PBEsol on r²SCAN+rVV10 geometries run on perovskite CaTiO3 with 2 Y for Ca and 2 Al for Ti in 8 formula units, one quasi-random cell, stress-free, space group P1, pseudocubic axes a ≤ b ≤ c (remark: not checked against measurements) finished: average Born effective charge of Y along the a axis = 3.71 e, average Born dynamical charge of Y along b = 3.84 e, average c-axis Born charge of yttrium = 3.96 e, average Born effective charge of Ca along the a axis = 2.49 e, average Born dynamical charge of Ca along b = 2.52 e, average c-axis Born charge of calcium = 2.47 e